- Ba2NiCuN [P4/mmm]: r2SCAN volume-normalized absorption cross section of a small nanosphere in water (400–700 nm) 23 μm²/μm³, volume-normalized absorption cross section of a small nanosphere in water (700–1350 nm) 10 μm²/μm³
- Mn3Al [Fm-3m]: r2SCAN volume-normalized absorption cross section of a small nanosphere in water (400–700 nm) 15 μm²/μm³, volume-normalized absorption cross section of a small nanosphere in water (700–1350 nm) 8.9 μm²/μm³
- InPd5 [C2/m]: r2SCAN volume-normalized absorption cross section of a small nanosphere in water (400–700 nm) 19 μm²/μm³, volume-normalized absorption cross section of a small nanosphere in water (700–1350 nm) 4.4 μm²/μm³
- Ca4Ni3C3N2 [C2/m]: r2SCAN volume-normalized absorption cross section of a small nanosphere in water (400–700 nm) 23 μm²/μm³, volume-normalized absorption cross section of a small nanosphere in water (700–1350 nm) 5.7 μm²/μm³
- RhYbGe [Pnma]: r2SCAN volume-normalized absorption cross section of a small nanosphere in water (400–700 nm) 19 μm²/μm³, volume-normalized absorption cross section of a small nanosphere in water (700–1350 nm) 6.4 μm²/μm³
- Ti3NbIn2 [Cmmm]: r2SCAN volume-normalized absorption cross section of a small nanosphere in water (400–700 nm) 13 μm²/μm³, volume-normalized absorption cross section of a small nanosphere in water (700–1350 nm) 3.7 μm²/μm³
- AuPtSr3 [Cmmm]: r2SCAN volume-normalized absorption cross section of a small nanosphere in water (400–700 nm) 38 μm²/μm³, volume-normalized absorption cross section of a small nanosphere in water (700–1350 nm) 8.3 μm²/μm³
- V8C2N [C2/m]: r2SCAN volume-normalized absorption cross section of a small nanosphere in water (400–700 nm) 11 μm²/μm³, volume-normalized absorption cross section of a small nanosphere in water (700–1350 nm) 4.1 μm²/μm³
- Ti3ZnAl2 [P4/mmm]: r2SCAN volume-normalized absorption cross section of a small nanosphere in water (400–700 nm) 16 μm²/μm³, volume-normalized absorption cross section of a small nanosphere in water (700–1350 nm) 6.0 μm²/μm³
- Ir2ZrHfCa [I-4m2]: r2SCAN volume-normalized absorption cross section of a small nanosphere in water (400–700 nm) 15 μm²/μm³, volume-normalized absorption cross section of a small nanosphere in water (700–1350 nm) 7.7 μm²/μm³
- MgCuAuIn [F-43m]: r2SCAN volume-normalized absorption cross section of a small nanosphere in water (400–700 nm) 9.6 μm²/μm³, volume-normalized absorption cross section of a small nanosphere in water (700–1350 nm) 4.5 μm²/μm³
- Ni7Ge2Si [I4/mmm]: r2SCAN volume-normalized absorption cross section of a small nanosphere in water (400–700 nm) 21 μm²/μm³, volume-normalized absorption cross section of a small nanosphere in water (700–1350 nm) 3.9 μm²/μm³
- Au2U [P6/mmm]: r2SCAN volume-normalized absorption cross section of a small nanosphere in water (400–700 nm) 16 μm²/μm³, volume-normalized absorption cross section of a small nanosphere in water (700–1350 nm) 4.3 μm²/μm³
- Bi2SnY [P4/mmm]: r²SCAN+rVV10 volume-normalized absorption cross section of a small nanosphere in water (400–700 nm) 15 μm²/μm³, volume-normalized absorption cross section of a small nanosphere in water (700–1350 nm) 4.5 μm²/μm³
- Al2GaAg8 [C2/m]: r2SCAN volume-normalized absorption cross section of a small nanosphere in water (400–700 nm) 19 μm²/μm³, volume-normalized absorption cross section of a small nanosphere in water (700–1350 nm) 2.3 μm²/μm³
- InPdNiMg [F-43m]: r2SCAN volume-normalized absorption cross section of a small nanosphere in water (400–700 nm) 25 μm²/μm³, volume-normalized absorption cross section of a small nanosphere in water (700–1350 nm) 7.3 μm²/μm³